DFT results

formula & case & functional & remark & result \\
\hline
low-density a-InGaZnO$_{4}$ model with ρ = 5.53 g·cm⁻³ & O atom (neighbours Ga at 1.87 Å (which has 4 O), Zn at 1.96 Å (4 O), Zn at 2.02 Å (4 O), Zn at 2.07 Å (4 O)), quenched, defect-free, sample ID 7, 1 eV broadening applied, energy calibrant: measured ZnO peak & r2SCAN with a full core hole & not checked against measurements; a learned potential made the glass & maximum cross section σ$_{max}$ of the sole O K-edge absorption peak 1.33 Mb \\
amorphous gallium zinc oxide with an atomic Ga:Zn ratio of 5:1 & O atom (neighbours Ga at 1.85 Å (which has 4 O), Ga at 1.92 Å (4 O), Ga at 1.97 Å (4 O); 1.42 Å from the defect) at an O vacancy (charge +2; the missing O was bonded to 3 Ga; nearest metals Ga at 2.0 Å, Ga at 2.2 Å, Ga at 2.2 Å, Ga at 3.1 Å and Ga at 3.6 Å), 1 eV broadening, energies calibrated against the measured ZnO peak & r2SCAN with a full core hole & not checked against measurements; a learned potential made the glass & O K-edge absorption intensity at the top of peak 1 of 3 (as a cross section) 1.22 Mb; O K-edge absorption cross section at the 2nd of 3 peaks 0.67 Mb; maximum cross-section of the 3rd of 3 peaks in the O K-edge absorption spectrum 0.55 Mb \\